First-principles data

Crystal & Symmetry & System & Theory & Remark & Result \\
\hline
MnCo2 & Cmcm & (001) surface, 7.8 Å film & PBEsol & doubtful & magnetization M 0.0 μ_B/atom \\
Y$_{2}$N & I4$_{1}$/amd, #141 & - & PBEsol & - & mean atomic volume 20 Å³/atom \\
(010)-oriented RbKC$_{2}$ surface & Pnma, #62 & 11.4 Å thick film & HSE06 & - & surface energy per unit area 0.2 J m-2 \\
(111)-oriented ZrCd$_{3}$ surface & Pm-3m, #221 & 15.0 Å thick film & PBEsol & - & surface energy per unit area 1.2 J m-2 \\
Ti4Si2CN & P-3m1 & neutral Ti vacancy (next to 3 N), 32-atom cell & HSE06 & - & DOS near E$_{F}$ (about ±0.4 eV) 0.312 states/eV per atom \\
Zr4PtGa & I422 & (100) surface, 10.0 Å film & HSE06 & - & calculated energy band gap 0.0 eV \\
Mg$_{5}$Zr$_{2}$Ta$_{2}$ & Immm, #71 & - & HSE06 & - & calculated energy band gap 0.0 eV \\
FrLiAg$_{2}$S$_{2}$ & C2/m, #12 & - & HSE06 & - & calculated energy band gap 3.2 eV \\